We ran PBEsol on ordered Cs1.5K1.5H2F (C2, No. 5) (remark: doubtful: the cell and its end members may not have kept one structure) and found that its ΔH_mix relative to K3H2F (Immm) and Cs3H2F (Immm) is 19.48 meV per atom.